AuAlS2 (I-42d) was studied in TASK, where its harmonic mean of the directional hole effective masses equals 1.126 m0.

LaLu2Zn (P4mm) was studied in PBEsol, where its formation energy equals -0.11 eV/atom.

Within r2SCAN+D3(BJ), As2OSe2 (C2/m) is found to have a formation energy of -0.42 eV/atom.

WMo2Cr (F-43m) was studied in LAK, where its cell volume per atom equals 15.2 A^3/atom.

Ca4PtPd (C2/m) was studied in HSE06, where its calculated bandgap equals 0.00 eV.

Au2AgZn (P4/mmm) (at p = 8 GPa) was studied in r2SCAN, where its relative volume change equals -5.193 %.

Within r2SCAN+D3(BJ), LiLa2AuO2Te2 (P-4m2) (ε_biax = -0.75% in the (001) plane) is found to have an energy difference ΔE with respect to the unstrained lattice of 0.952 meV/atom and a mean in-plane stress σ∥ (positive = tensile) of -0.962 GPa.

BiSnSbTe4 (R3m) was studied in r2SCAN+rVV10, where its cell volume per atom equals 33.3 A^3/atom.

Within HISS, InGaAl3P5 (Imm2) (ε_biax = -1% in the (001) plane) is found to have a calculated bandgap of 2.44 eV.

BaLa2Ir (R3m) was studied in optB88-vdW+SOC, where its electronic DOS in a window of about ±0.2 eV centered on the Fermi energy equals 1.008 states/eV per atom.

Rb2CsKAg4Te4 (C2/m) was studied in HSE06 (remark: without LO-TO splitting), where its highest Γ-point phonon frequency equals 141 1/cm.

TlIrTe2 (P-3m1) was studied in SG4, where its ΘD (elastic) equals 169.3 K.

In3P2Sb (I-4m2) was studied in PET-OMAD-S (machine-learned potential), where its incompressibility equals 54 GPa.

Within HSE06, MnGa (Cmcm) (remark: without LO-TO splitting) is found to have a highest Γ-point phonon frequency of 215 1/cm.

Ca2BiSbO6 (C2/m) was studied in r2SCAN, where its conduction-band effective mass equals 0.56 m0.

Within r2SCAN, Ca2FeCo3Si2P2 (C2) (+2.4% biaxial (001) strain at constant perpendicular cell length) is found to have an average distance from each atom to its closest neighbor of 2.382 Å, a shortest Fe–neighbor distance in the first coordination shell of 2.203 Å and a d_max from Fe to its first coordination shell of 2.248 Å.